Compound, Case, Functional, Remark, "Minimum removal energy over the sites sampled, any ligands coming from the surface [eV]"
"initially bare Si(100), with buckled dimers (p(2×2)), after adsorbing 0.8 HBr per nm²", "removal of one surface atom as SiBr(g), 1.18 nm² cell", RPBE//r2SCAN+rVV10, not checked against measurements; an upper bound, 5.27
"initially bare Si0.5Ge0.5(100), with buckled dimers (p(2×2)), after adsorbing 4.9 HCl per nm²", "removal of one surface atom as GeH(g), 1.23 nm^2 surface supercell", RPBE//r2SCAN+rVV10, "not checked against measurements; a rebuilt layer, which a real surface needn't reach; an upper bound; one random arrangement of the alloy", 4.19
"S-covered Cu(110) at a coverage of 8.4 S atoms/nm², starting from the clean surface", "removal of one surface atom as Cu(g), 0.72 nm^2 surface supercell", RPBE//r2SCAN+rVV10, "not checked against measurements; a rebuilt layer, which a real surface needn't reach; an upper bound", 3.10